DFT results

Ba3SrBi2O (Immm, orthorhombic) / HSE06 / largest normal-mode wavenumber at the simulation cell's Brillouin-zone center: 240.6 cm^-1
Cs3NaW2O8 (P-3m1, trigonal) / r2SCAN / largest normal-mode wavenumber at the simulation cell's Brillouin-zone center: 939.1 cm^-1
KAlS2 (Ama2) / LDA / largest normal-mode wavenumber at the simulation cell's Brillouin-zone center: 541.8 cm^-1
Ga4InN5 (Immm, orthorhombic) / SevenNet-0 (machine-learned potential) / largest normal-mode wavenumber at the simulation cell's Brillouin-zone center: 559.2 cm^-1
Mg3Cd5C4 (P-43m, cubic) / HISS / largest normal-mode wavenumber at the simulation cell's Brillouin-zone center: 513.6 cm^-1
wurtzite zinc monoxide (P63mc, hexagonal) / PBEsol / largest normal-mode wavenumber at the simulation cell's Brillouin-zone center: 531.2 cm^-1
L12 PtAu3 (Pm-3m) / PET-OMAD-S (machine-learned potential) / largest normal-mode wavenumber at the simulation cell's Brillouin-zone center: 167.8 cm^-1
Y2AlN3 (Immm, orthorhombic) / r2SCAN / largest normal-mode wavenumber at the simulation cell's Brillouin-zone center: 641.2 cm^-1
TaIrCoAl (R3m), -2% biaxial strain in the (110) plane / PBEsol / largest normal-mode wavenumber at the simulation cell's Brillouin-zone center: 332.9 cm^-1 / largest single-site spin moment (m_max): 1.238 μ_B / strain energy: 14.22 meV/atom / direction-averaged in-plane stress σip (positive for tension): -8.369 GPa
Fe2AsPTe2 (P-1, triclinic) / r2SCAN / largest normal-mode wavenumber at the simulation cell's Brillouin-zone center: 402.1 cm^-1 / mixing enthalpy with respect to P21/c FePTe and P21/c FeAsTe: 6.735 meV/atom
Mg2MoO5 (Cmcm, orthorhombic) / MACE-MPA-0 (machine-learned potential) / largest normal-mode wavenumber at the simulation cell's Brillouin-zone center: 821.9 cm^-1
Hf5Cd (P4/mmm, tetragonal) / PET-OMat-S (machine-learned potential) / largest normal-mode wavenumber at the simulation cell's Brillouin-zone center: 138.5 cm^-1
CsKNaLuF6 (I-4, tetragonal) / PBEsol / largest normal-mode wavenumber at the simulation cell's Brillouin-zone center: 481.2 cm^-1
Cr2MoRu (R-3m, rhombohedral), lattice parameters set to Cr2MoFe values / MACE-MPA-0 (machine-learned potential) / largest normal-mode wavenumber at the simulation cell's Brillouin-zone center: 241.8 cm^-1
Ba3Ca3BiSb2H3 (R32, rhombohedral) / HSE06 / largest normal-mode wavenumber at the simulation cell's Brillouin-zone center: 782.3 cm^-1 / mixing enthalpy with respect to P-6m2 BaCaBiH and P-6m2 BaCaSbH: 0.497 meV/atom
Ta4CoSi (I422, tetragonal) / SevenNet-l3i5 (machine-learned potential) / largest normal-mode wavenumber at the simulation cell's Brillouin-zone center: 376.6 cm^-1 / mixing enthalpy with respect to I4/mcm Ta2Si and I4/mcm Ta2Co: -11.30 meV/atom
K2BaW2O8 (R-3m, rhombohedral) / HSE06 / largest normal-mode wavenumber at the simulation cell's Brillouin-zone center: 972.2 cm^-1
SrCl2 (strontium dichloride) (Pnma, orthorhombic) / HSE06 / largest normal-mode wavenumber at the simulation cell's Brillouin-zone center: 210.7 cm^-1
K2IClF2 (I4mm, tetragonal) / HSE06 / largest normal-mode wavenumber at the simulation cell's Brillouin-zone center: 351.0 cm^-1
Cu2GaBTe2Se2 (C2, monoclinic) / LDA / largest normal-mode wavenumber at the simulation cell's Brillouin-zone center: 539.1 cm^-1
Al4Sb3P (P-43m, cubic) / PBEsol / largest normal-mode wavenumber at the simulation cell's Brillouin-zone center: 362.9 cm^-1
GeSe2 (germanium(IV) selenide) (P-3m1, trigonal) / LDA / largest normal-mode wavenumber at the simulation cell's Brillouin-zone center: 281.1 cm^-1
InGa2AlAsP3 (Cm) / PBEsol / largest normal-mode wavenumber at the simulation cell's Brillouin-zone center: 409.4 cm^-1 / mixing enthalpy with respect to P-42m InGa2AlP4 and P-42m InGa2AlAs4: 5.269 meV/atom
Ir4Sn3Pb5 (P-43m, cubic) / LDA / largest normal-mode wavenumber at the simulation cell's Brillouin-zone center: 162.9 cm^-1 / mixing enthalpy with respect to Fm-3m IrSn2 and Fm-3m IrPb2: 17.75 meV/atom
RbCdIrBr6 (P312, trigonal) / LDA / largest normal-mode wavenumber at the simulation cell's Brillouin-zone center: 238.3 cm^-1
Mo2InGaO6 (Pm, monoclinic) / HSE06 / largest normal-mode wavenumber at the simulation cell's Brillouin-zone center: 768.7 cm^-1 / largest single-site spin moment (m_max): 1.315 μ_B
Hg3As2Br2 (P-1) / HSE06+D3 / largest normal-mode wavenumber at the simulation cell's Brillouin-zone center: 250.6 cm^-1
RbKTl2Br2Cl2 (P2/m, monoclinic) / HSE06 / largest normal-mode wavenumber at the simulation cell's Brillouin-zone center: 120.8 cm^-1 / mixing enthalpy with respect to P2/m RbKTl2Cl4 and P2/m RbKTl2Br4: 9.734 meV/atom
CuMg2AlS4 (I-42m, tetragonal) / r2SCAN+D3(BJ)-ATM / largest normal-mode wavenumber at the simulation cell's Brillouin-zone center: 431.4 cm^-1
ZnCdTe2 (P-4m2, tetragonal) / PBEsol / largest normal-mode wavenumber at the simulation cell's Brillouin-zone center: 171.6 cm^-1 / mixing enthalpy with respect to F-43m CdTe and F-43m ZnTe: 10.72 meV/atom
NiPtCu2 (C2/m, monoclinic) / EAM (force field) / largest normal-mode wavenumber at the simulation cell's Brillouin-zone center: 283.6 cm^-1
PbF2 (Fm-3m) / HSE06 / largest normal-mode wavenumber at the simulation cell's Brillouin-zone center: 328.6 cm^-1